Simulation summary

Crystal & Space group & Theory & Density [g/cm^3] & Energy relative to the most stable decomposition products [meV/atom] & Cohesive energy [eV atom⁻¹] & experiment \\
\hline
potassium hydrosulfide & R3m, No. 160 & PBE & 1.65 & -149 & 2.85 & KHS (B22, R-3m): density = 1.71 g/cm³ \\